First-principles data

r2SCAN+rVV10 on rescaled PBEsol geometries gives triangular Co islands of 15 atoms on the (0001) surface of Co (#194) (one enclosed by square-microfacet (A) steps and the other by triangular-microfacet (B) steps, both one atom high on bulk lattice sites, without reconstruction, 6×6 slab supercell) (remark: not checked against measurements; a single point with large forces left, so relaxing it would change the energy; includes the corners and the periodic images) an energy difference between A-step and B-step islands (EA − E_B) of 359 meV and an energy of the A-step island relative to the B-step island, per interatomic spacing along the perimeter of 21.8 meV.